Cr2Ti3Nb(PO4)6 [P1, triclinic] by r2SCAN+U => theoretical band gap 0.66 eV
AgCrP2S6 [P2/c, monoclinic] by r2SCAN+rVV10 shifted to the HSE06 gap => theoretical onset–gap separation (E_onset − E_gap) 0.13 eV, lowest photon energy with direct absorption coefficient α_dir ≥ 10 μm⁻¹ 2.45 eV, α_direct at λ = 589 nm 0.00 per μm, ideal solar cell efficiency for a 0.5 μm thick absorber with direct absorption only 14.3 %
Y8GaGe3Te4 [R-3m, rhombohedral] by r2SCAN+rVV10 => theoretical band gap 0.00 eV
VSe4Br [C2/c, monoclinic] by r2SCAN+rVV10 => m*_DOS,h 1.8 m0, valence band effective density of states Nv at room temperature 5.9e+19 cm^-3, energy offset between the first and second valence bands 0.09 eV
Ti2CrB2 [P4/mbm, tetragonal] by r2SCAN => nearest-neighbour B–B distance 1.80 angstrom, shortest Ti–B distance 2.34 angstrom, shortest Cr–B distance 2.37 angstrom
La2Ni3IrSi4 [P4mm, tetragonal] by r2SCAN => shortest Ni–Si distance 2.37 angstrom, shortest Ir–Si distance 2.44 angstrom, shortest La–Si distance 3.12 angstrom, shortest La–Ni distance 3.16 angstrom
antiperovskite Mg3BiN by r2SCAN => average net Bader charge per Mg atom 1.65 e, average net Bader charge per Bi atom -2.43 e, average net Bader charge per N atom -2.53 e
Sn5Te4S [I4/mmm] by r2SCAN+rVV10 => EFG tensor eigenvalue Vzz for S 2.06 ×10²¹ V/m², EFG asymmetry (S) 0.00, abs(CQ) for S 3.45 MHz, highest NQR transition frequency for S 1.72 MHz